DFT results

La₂CoAg in No. 11, under uniaxial strain of -1.5% in the [010] direction by GGA-PBEsol => volume per atom 24.1 Å³ per atom
Sc8Te3Se9 in C2, +3% biaxial strain in the (010) plane by GGA-PBEsol => E(ε) − E(0) 12.34 meV/atom, average in-plane normal stress (+ tensile, − compressive) 2.730 GPa
C₄H₂₁NO₆ in No. 11, under an applied pressure of 2 GPa by rVV10 (remark: without LO-TO splitting) => top zone-centre optical mode 3296 cm^-1
Co₈Ge in No. 139 by GGA-PBEsol => magnetization M 1.25 μ_B/atom